hexagonal MoRuP (P-62m) / AM05 / atomic volume 13 Å3/atom
ScGeNO2 (Imma) / r2SCAN (remark: without LO-TO splitting) / highest phonon wavenumber at q = 0 (without LO–TO splitting) 779 cm⁻¹